According to r2SCAN meta-GGA, ScHf2AgN [No. 123] has an average Bader volume per Sc atom of 11.1 Å3, an average Bader volume per Hf atom of 16.1 Å3, an average Bader volume per Ag atom of 29.4 Å3 and an average Bader volume per N atom of 12.5 Å3.
At the r2SCAN+rVV10 level, C12H12O3S [No. 2] shows an average Bader volume per C atom of 9.6 Å3, an average Bader volume per H atom of 6.1 Å3, an average Bader volume per O atom of 16.4 Å3 and an average Bader volume per S atom of 27.2 Å3.
At the r2SCAN meta-GGA level, Y3IrZn3 [C2/m] shows an average Bader volume per Y atom of 17.4 Å3, an average Bader volume per Ir atom of 28.0 Å3 and an average Bader volume per Zn atom of 24.1 Å3.
According to r2SCAN meta-GGA, Au7Ga3Sn [C2/m] has an average Bader volume per Au atom of 21.4 Å3, an average Bader volume per Ga atom of 13.6 Å3 and an average Bader volume per Sn atom of 21.4 Å3.